DFT results

gaseous W(CO)4(NMe3) (name: tetracarbonyl(trimethylamine)tungsten) was studied in ωB97M-V//ωB97X-D3(BJ) (remark: not checked against measurements), where its first vertical ionization energy equals 7.12 eV, its VEA equals 0.78 eV, its adiabatic electron affinity equals 1.14 eV and its vertical photodetachment energy of the anion equals 1.57 eV.